{"compound": "SmAuBi2", "space_group": "No. 129", "method": "r2SCAN+rVV10", "density [g/cm³]": 12.10, "ΔE vs. competing phases [meV per atom]": 55, "density of states at the Fermi level [per eV per atom]": 0.35}
{"compound": "RbScTe2", "space_group": "R-3m", "method": "r2SCAN+rVV10", "density [g/cm³]": 4.76, "ΔE vs. competing phases [meV per atom]": -58, "atomization energy per atom [eV atom⁻¹]": 3.99}
{"compound": "LaInI4", "space_group": "No. 12", "method": "r2SCAN+rVV10", "density [g/cm³]": 4.63, "ΔE vs. competing phases [meV per atom]": 82, "atomization energy per atom [eV atom⁻¹]": 3.39}
{"compound": "KSn4(PO4)3", "space_group": "No. 219", "measured": "KSn4(PO4)3 (R3c): density 3.999 g/cm³ (X-ray density, X-ray diffraction)", "method": "r2SCAN+rVV10", "density [g/cm³]": 4.11, "ΔE vs. competing phases [meV per atom]": -18, "atomization energy per atom [eV atom⁻¹]": 5.11}
{"compound": "CdSbSe2I", "space_group": "No. 12", "method": "DFT-r2SCAN", "density [g/cm³]": 5.80, "ΔE vs. competing phases [meV per atom]": 15, "atomization energy per atom [eV atom⁻¹]": 2.49}
{"compound": "LiCaCu2As2", "space_group": "No. 164", "method": "DFT-r2SCAN", "density [g/cm³]": 5.34, "ΔE vs. competing phases [meV per atom]": 4, "atomization energy per atom [eV atom⁻¹]": 3.55, "density of states at the Fermi level [per eV per atom]": 0.42}
{"compound": "rubidium tantalate", "space_group": "No. 221", "method": "DFT-r2SCAN", "density [g/cm³]": 7.96, "ΔE vs. competing phases [meV per atom]": 24, "atomization energy per atom [eV atom⁻¹]": 6.28}
{"compound": "TiRuIrIn", "space_group": "No. 131", "method": "DFT-r2SCAN", "density [g/cm³]": 12.22, "ΔE vs. competing phases [meV per atom]": 10, "atomization energy per atom [eV atom⁻¹]": 5.74, "density of states at the Fermi level [per eV per atom]": 0.15}